Calculated properties

Compound & Space group & Theory & Lowest q = 0 optical phonon frequency ν_opt (minus sign if imaginary) [cm⁻¹] & Direction-averaged optical dielectric constant & Polarization-averaged long-wavelength refractive index \\
\hline
CaZn3SSe3 & P3m1, No. 156 & DFT-r2SCAN & 11.62 & 5.494 & 2.344 \\